Simulation summary

anti-ThCr2Si2-type BiLa2O2, chlorine substituting for oxygen (ClO), on 1 of 10 sublattice sites
functional: LDA
remark: doubtful: the average over energy may be far from the value at the Fermi level itself, and can even change the other way
density of states within about 0.4 eV of the Fermi energy: 0.163 states/eV per atom

Ga3Pd2Y2 in C2/m, no. 12, neutral palladium antisite on the yttrium site (PdY), 28-atom supercell
functional: MS-B86bl
density of states within about 0.4 eV of the Fermi energy: 0.504 states/eV per atom